{"compound": "water-mediated B–F bond cleavage in aqueous [BF3–F]⁻", "system": "extra explicit H2O: 3, medium: pure water, mechanism: direct with no adduct", "method": "PBE0-D3(BJ)/SMD//B3LYP-D4", "remark": "this method missed its lab check", "Gibbs energy of the reactant complex relative to the separated reactants (25 °C) [kJ/mol]": 19.1, "Gibbs energy of the transition state relative to the separated reactants (B-O forms and B-F breaks, 25 °C) [kJ/mol]": 141.5, "Gibbs energy of the product complex relative to the separated reactants (25 °C) [kJ/mol]": 36.6}
{"compound": "atomic C adsorbed on Mo(110) precovered with 8.9 C per nm²", "system": "1.12 nm² cell", "method": "rev-vdW-DF2", "remark": "this method missed its lab check on clean surfaces; the surface itself rearranges; the layer rearranges into a higher form than its reference, and a lower one may exist; the layer has a lower arrangement that the search missed; may include a further rebuilding of the surface", "formation energy (against CH4(g) and H2(g)) [eV]": 0.88, "change in adsorption energy from the clean surface (positive if weaker) [eV]": 0.01}
{"compound": "Si4O5N2/Si(001) stack", "system": "Si atom (bonded to 1 O at 1.70 Å and 2 Si at 2.44 to 2.46 Å; 1.3 Å from the defect's centre; 1.7 Å into the Si from the interface) at a Si vacancy (charge 0; 0.6 Å into the Si from the interface) in a stack", "method": "PBEsol ΔSCF on HSE06 geometries", "remark": "atoms' shifts narrowly missed their lab check; one small model of the interface; atoms move off their sites; the frozen core made Si's shifts 12% too large in test molecules", "core-level Si 2p binding-energy shift (relative to the same atom without the defect) [eV]": 1.55, "initial-state part of the Si 2p shift (relative to the same atom without the defect) [eV]": 1.71, "final-state (screening) part of the Si 2p shift (relative to the same atom without the defect) [eV]": -0.16}
{"compound": "clean Co(0001) surface", "system": "tricarbonyl(trimethylenemethane)ruthenium adsorbed, in-plane cell area 0.84 nm², pressure of the gas 10 Pa", "method": "transition-state theory on r2SCAN+rVV10", "remark": "the adsorbed molecule has a nearly broken bond", "log10 of the equilibrium fractional coverage by the intact molecule, ignoring reactions (250 °C)": 0.0}
{"compound": "wurtzite GaN", "space_group": "P63mc, No. 186", "system": "vacancy-mediated zirconium diffusion on the gallium sublattice, path: the lowest for long-range travel, charge -2", "method": "HSE06", "remark": "a rival form or path lies close; not checked against measurements", "lowest principal value of the saddle's elastic dipole less the ground state's orientation average (positive if it expands the crystal) [eV]": -3.3, "middle principal value of the saddle's elastic dipole less the ground state's orientation average (positive if it expands the crystal) [eV]": 1.4, "highest principal value of the saddle's elastic dipole less the ground state's orientation average (positive if it expands the crystal) [eV]": 15.3}
{"compound": "HfO2 in the polar orthorhombic Pca2_1 structure with Ta replacing 12.5% of the cations and 3.12% of the cation sites left empty for charge compensation", "system": "zero stress, single Hf27Ta4O64 SQS, homogeneous polarization switching via the tetragonal phase", "method": "r2SCAN", "remark": "the same calculation in r2SCAN+rVV10 missed its lab check; the tetragonal structure is distorted; real films switch at far lower fields", "intrinsic coercive field from the path's steepest slope (forward) [MV/cm]": 12.2, "intrinsic coercive field from the path's steepest slope (backward) [MV/cm]": 12.2}
{"compound": "orthorhombic Pd5Al", "space_group": "Pnma, No. 62", "method": "RPBE//rev-vdW-DF2", "remark": "counts from a falsely ferromagnetic state of an element", "formation energy [eV/atom]": -0.45}
{"compound": "a-GaZnO (Ga:Zn = 2:1)", "system": "Ga atom (bonded to 4 O; 3.25 Å from the defect) at interstitial H (charge -1; as a hydroxyl; nearest metals Zn at 2.6 Å, Zn at 2.6 Å, Zn at 2.6 Å, Zn at 2.7 Å and Zn at 2.7 Å)", "method": "r2SCAN", "remark": "not checked against measurements; a learned potential made the glass; metals trap two of the electrons, and in HSE06 such forms are almost never as stable as charge +1; includes a lasting rearrangement of the glass; without the cell's charged background, about 0.2 eV higher per unit of positive charge; with the core hole its sign may differ", "initial-state Ga 1s binding-energy shift (relative to its element's mean in the defect-free film) [eV]": -0.36, "initial-state Ga 1s binding-energy shift (relative to the same atom without the defect) [eV]": -0.05}